Computed values

formula, case, method, remark, "rate coefficient for ionization by electron impact (Maxwell–Boltzmann distribution, k_BT_e = 2 eV) [m³/s]", "rate coefficient for ionization by electron impact (Maxwell–Boltzmann distribution, k_BT_e = 3 eV) [m³/s]", "rate coefficient for ionization by electron impact (Maxwell–Boltzmann distribution, k_BT_e = 5 eV) [m³/s]", "rate coefficient for ionization by electron impact (Maxwell–Boltzmann distribution, k_BT_e = 10 eV) [m³/s]"
gaseous GeMe2F2, name: difluorodimethylgermane, binary-encounter-Bethe (BEB) theory on G0W0 levels//ωB97X-D3(BJ), not checked against measurements, 7.8e-17, 9.8e-16, 9e-15, 6e-14
gaseous La(SH)2, name: bis(sulfanyl)lanthanum, binary-encounter-Bethe (BEB) theory on G0W0 levels//ωB97X-D3(BJ), not checked against measurements, 2.7e-15, 1.2e-14, 4.9e-14, 1.7e-13
gaseous Ta(NtBu)Br3, name: tribromo(tert-butylimido)tantalum, binary-encounter-Bethe (BEB) theory on G0W0 levels//ωB97X-D3(BJ), not checked against measurements, 8e-16, 6.9e-15, 4.6e-14, 2.3e-13
gaseous CoCl2(OH2), name: aquadichlorocobalt, binary-encounter-Bethe (BEB) theory on G0W0 levels//ωB97X-D3(BJ), not checked against measurements, 2.6e-16, 2.3e-15, 1.6e-14, 8.3e-14
gaseous Ir(iPr-amd)(C2H4), "name: (N,N'-diisopropylacetamidinato)(ethylene)iridium", binary-encounter-Bethe (BEB) theory on G0W0 levels//ωB97X-D3(BJ), not checked against measurements, 3.3e-15, 1.7e-14, 8e-14, 3.4e-13
gaseous MnCp(CO)2(PH3), name: dicarbonyl(cyclopentadienyl)(phosphine)manganese, binary-encounter-Bethe (BEB) theory on Hartree-Fock orbitals with an ωB97M-V threshold, not checked against measurements; its ionization threshold is unsure, 8.2e-16, 5.1e-15, 2.9e-14, 1.5e-13
gaseous C6H5F, name: fluorobenzene, binary-encounter-Bethe (BEB) theory on G0W0 levels//ωB97X-D3(BJ), not checked against measurements, 3.7e-16, 2.8e-15, 1.8e-14, 9.3e-14
gaseous Al(OH), name: hydroxoaluminium, binary-encounter-Bethe (BEB) theory on G0W0 levels//ωB97X-D3(BJ), not checked against measurements, 4e-16, 2.5e-15, 1.3e-14, 5.1e-14
gaseous MnH(CO)3, name: tricarbonylhydridomanganese, binary-encounter-Bethe (BEB) theory on G0W0 levels//ωB97X-D3(BJ), not checked against measurements; a ground state's spin is unsure, 5.1e-16, 3.1e-15, 1.7e-14, 8.6e-14
gaseous Cd(OH)2, name: dihydroxocadmium, binary-encounter-Bethe (BEB) theory on G0W0 levels//ωB97X-D3(BJ), not checked against measurements, 1.5e-16, 1.4e-15, 9.7e-15, 5.3e-14
gaseous SiOFBr, name: bromofluorooxosilicon, binary-encounter-Bethe (BEB) theory on G0W0 levels//ωB97X-D3(BJ), not checked against measurements, 1.1e-16, 1.2e-15, 9.3e-15, 5.4e-14
gaseous MnCp(CO)(PF3), name: carbonyl(cyclopentadienyl)(trifluorophosphine)manganese, binary-encounter-Bethe (BEB) theory on Hartree-Fock orbitals with an ωB97M-V threshold, not checked against measurements; a ground state's spin is unsure, 7.7e-16, 4.4e-15, 2.4e-14, 1.2e-13
gaseous ZrI3, name: zirconium triiodide, binary-encounter-Bethe (BEB) theory on G0W0 levels//ωB97X-D3(BJ), not checked against measurements, 1.3e-15, 8.8e-15, 4.8e-14, 2e-13
gaseous PCl4, name: phosphorus tetrachloride, binary-encounter-Bethe (BEB) theory on G0W0 levels//ωB97X-D3(BJ), not checked against measurements, 3.6e-16, 3.2e-15, 2.2e-14, 1.2e-13
gaseous SFBr, name: bromofluorosulfur, binary-encounter-Bethe (BEB) theory on G0W0 levels//ωB97X-D3(BJ), not checked against measurements, 2.3e-16, 1.9e-15, 1.2e-14, 6e-14
gaseous Cu(NH3), name: amminecopper, binary-encounter-Bethe (BEB) theory on G0W0 levels//ωB97X-D3(BJ), not checked against measurements, 2.1e-15, 7.7e-15, 2.6e-14, 8.5e-14
gaseous InMe(O2CH), name: (formato)(methyl)indium, binary-encounter-Bethe (BEB) theory on G0W0 levels//ωB97X-D3(BJ), not checked against measurements, 4.2e-16, 2.8e-15, 1.7e-14, 8.4e-14
gaseous BMe2(NiPr2), name: (diisopropylamino)dimethylborane, binary-encounter-Bethe (BEB) theory on G0W0 levels//ωB97X-D3(BJ), not checked against measurements, 5.4e-16, 4.9e-15, 3.5e-14, 1.9e-13
gaseous Mo(C6H6)(CO), name: (benzene)(carbonyl)molybdenum, binary-encounter-Bethe (BEB) theory on G0W0 levels//ωB97X-D3(BJ), not checked against measurements, 2.9e-15, 1.3e-14, 5.7e-14, 2.2e-13
gaseous TeMe(NiPr2), name: (diisopropylamido)(methyl)tellurium, binary-encounter-Bethe (BEB) theory on Hartree-Fock orbitals with an ωB97M-V threshold, not checked against measurements, 1.3e-15, 7.6e-15, 4.1e-14, 1.9e-13
gaseous CH2ClI, name: chloroiodomethane, binary-encounter-Bethe (BEB) theory on G0W0 levels//ωB97X-D3(BJ), not checked against measurements, 4.4e-16, 3.4e-15, 2e-14, 9.4e-14
gaseous TiCl3(NHtBu), name: (tert-butylamido)trichlorotitanium, binary-encounter-Bethe (BEB) theory on G0W0 levels//ωB97X-D3(BJ), not checked against measurements, 4.7e-16, 4.6e-15, 3.4e-14, 1.9e-13
gaseous Mn(iPr-amd)2, "name: bis(N,N'-diisopropylacetamidinato)manganese", binary-encounter-Bethe (BEB) theory on Hartree-Fock orbitals with an ωB97M-V threshold, not checked against measurements; its ionization threshold is unsure, 1.8e-15, 1.1e-14, 6.5e-14, 3.4e-13
gaseous HfF2Cl2, name: dichlorodifluorohafnium, binary-encounter-Bethe (BEB) theory on G0W0 levels//ωB97X-D3(BJ), not checked against measurements, 1.2e-16, 1.4e-15, 1.2e-14, 7.4e-14